rhombohedral LaGe₂SbSe₆ (R3)
functional: rev-vdW-DF2
average volume per atom: 28.5 Å³/atom

monoclinic V₃ScKO₅ (Pm)
functional: r2SCAN+U
average volume per atom: 11.5 Å³/atom

orthorhombic WCl₃ (Immm)
functional: r2SCAN+U+rVV10
average volume per atom: 23.7 Å³/atom

trigonal Ag₂TlCsSe₂ (P3̄m1)
functional: r2SCAN+rVV10
average volume per atom: 28.4 Å³/atom